gas-phase reaction ZrCpF3 → ZrCpF2 + F
functional: r2SCAN-D4//PBE0-D3(BJ)
remark: not checked against measurements
bond dissociation enthalpy at 298 K: 626.0 kJ/mol

gas-phase reaction SiCl3(Me-amd) → SiCl2(Me-amd) + Cl, Me-amd: N,N'-dimethylacetamidinato
functional: PBE0-D3(BJ)
bond dissociation enthalpy at 298 K: 439.8 kJ/mol
entropy change of the reaction at 298 K and 1 bar: 155 J/(mol K)

gas-phase reaction WMeCl5 → WCl5 + Me
functional: CCSD(T)//PBE0-D3(BJ)
remark: spin-orbit coupling is treated only roughly
bond dissociation enthalpy at 298 K: 97.8 kJ/mol

gas-phase reaction IrCp(CO)(OH2) → IrCp(CO) + H2O
functional: r2SCAN-D4//PBE0-D3(BJ)
remark: not checked against measurements; a ground state's spin is unsure
bond dissociation enthalpy at 298 K: 71.6 kJ/mol

gas-phase reaction W(NtBu)2(OtBu)2 → W(NtBu)2(OtBu) + OtBu
functional: ωB97M(2)//PBE0-D3(BJ)
remark: not checked against measurements
bond dissociation enthalpy at 298 K: 441.1 kJ/mol

the gas-phase reaction Zr(NMe2)3(hmds) → Zr(NMe2)3 + hmds, hmds: bis(trimethylsilyl)amido
functional: ωB97M(2)//PBE0-D3(BJ)
remark: not checked against measurements
bond dissociation enthalpy at 298 K: 467.8 kJ/mol

the gas-phase reaction GaHMe2 → GaMe2 + H
functional: CCSD(T)//PBE0-D3(BJ)
remark: not checked against measurements
bond dissociation enthalpy at 298 K: 341.4 kJ/mol

the gas-phase reaction GaCl2(NH2) → GaCl2 + NH2
functional: PBE0-D3(BJ)
remark: not checked against measurements
bond dissociation enthalpy at 298 K: 349.3 kJ/mol
entropy change of the reaction at 298 K and 1 bar: 158 J/(mol K)

the gas-phase reaction HfCl(NMe2)3 → HfCl(NMe2)2 + NMe2
functional: PBE0-D3(BJ)
remark: not checked against measurements
bond dissociation enthalpy at 298 K: 384.7 kJ/mol
entropy change of the reaction at 298 K and 1 bar: 199 J/(mol K)

the gas-phase reaction Cu(OtBu) → Cu + OtBu
functional: ωB97M-V//PBE0-D3(BJ)
remark: not checked against measurements
bond dissociation enthalpy at 298 K: 259.1 kJ/mol
Gibbs free energy change of the reaction at 298 K and 1 bar: 222 kJ/mol
Gibbs free energy change of the reaction at 500 K and 1 bar: 195 kJ/mol
Gibbs free energy change of the reaction at 700 K and 1 bar: 169 kJ/mol

gas-phase reaction SiMeF3 → SiF3 + Me
functional: CCSD(T)//PBE0-D3(BJ)
bond dissociation enthalpy at 298 K: 426.6 kJ/mol

gas-phase reaction SbH2(SMe) → SbH2 + SMe
functional: CCSD(T)//PBE0-D3(BJ)
remark: not checked against measurements
bond dissociation enthalpy at 298 K: 229.3 kJ/mol